First-principles data

MoB (I41/amd), (100) surface, 6.2 Å film / r²SCAN / electron work function 4.33 eV
nickel polonide(10-10) (P63/mmc, no. 194), thickness t = 10.8 Å / HSE06 / electron work function 4.38 eV
Ti3NbRu4 (P4/mmm), (110) surface, 4.3 Å film / PBEsol / electron work function 4.43 eV
CaLaRh4In2(11-20) (P-6m2, no. 187), thickness t = 9.1 Å / r²SCAN / electron work function 3.43 eV
RhCo2Al4(11-20) (R-3m, no. 166), thickness t = 10.2 Å / r²SCAN / electron work function 4.76 eV
Zr8N2O3(110) (C2/m, no. 12), thickness t = 5.5 Å / HSE06 / electron work function 3.16 eV
Ir2Si(001) (Pnma, no. 62), thickness t = 3.8 Å / r²SCAN / electron work function 4.84 eV
Ag2Al(010) (P21/m, no. 11), thickness t = 7.5 Å / LDA / electron work function 4.52 eV
TeAsCl, neutral As-on-Te antisite in a sheet, 36-atom cell / SCAN+rVV10 (remark: doubtful) / electron work function 6.96 eV
WCrB2(110) (I41md, no. 109), thickness t = 6.4 Å / PBEsol / electron work function 4.93 eV
Sc2RuSn, (110) slab, ~9 Å thick, indexed on the ordered crystal's axes, outermost Ru replaced by Fe / PBEsol / electron work function 3.88 eV
CoIn2(100) (Fddd, no. 70), thickness t = 7.7 Å / PBEsol / electron work function 4.12 eV
WRu2Ga(110) (P4/mmm, no. 123), thickness t = 8.4 Å / PBEsol / electron work function 4.87 eV
AgCuAl3(110) (I4mm, no. 107), thickness t = 4.0 Å / HSE06 / electron work function 4.28 eV
Sc4HfAl2(11-20) (R-3m, no. 166), thickness t = 9.6 Å / HSE06 / electron work function 3.62 eV
TiPd, (100) slab, ~11 Å thick, outermost Pd replaced by Au / PBEsol / electron work function 4.68 eV